Calculated properties

## delta-AuSn, under uniaxial strain of +1% in the [11$\bar{2}$0] direction
DFT (LDA) results
DOS near E$_F$ (about ±0.2 eV): 0.330 states/eV per atom
⟨v$_F$⟩: 11.35 10⁵ m/s

## Ga3N2As in P3m1, -1% biaxial strain in the (10-10) plane
r²SCAN+rVV10+SOC results
DOS near E$_F$ (about ±0.4 eV): 0.077 states/eV per atom
strain energy per atom: 2.332 meV/atom
avg. in-plane stress (+ = tension): -2.636 GPa

## Y$_3$Ni$_2$Au in P4/mmm, no. 123
DFT (LDA) results
remark: doubtful: it includes the strain energy of another functional's geometry
formation energy: -0.50 eV/atom

## RbAgI$_2$O$_6$ in Pm, no. 6, lattice parameters set to RbKI$_2$O$_6$ values
DFT-HSE06 results
calculated minimum direct band gap: 3.883 eV

## BaCaSi4 in P-3m1
WC results
DOS near E$_F$ (about ±0.2 eV): 0.252 states/eV per atom

## AlGa$_2$NAs$_2$ in Imm2, no. 44, under uniaxial strain of +2.25% in the [100] direction
DFT-r2SCAN results
V/N: 18.2 Å³/atom

## LuScGe$_2$O$_7$ in C2, no. 5
DFT (LDA) results
remark: doubtful: it includes the strain energy of another functional's geometry
formation energy: -2.86 eV/atom

## ZrCuSi$_2$ in P4/nmm, no. 129
DFT-r2SCAN results
remark: without LO-TO splitting
highest phonon wavenumber at q = 0 (without LO–TO splitting): 359 1/cm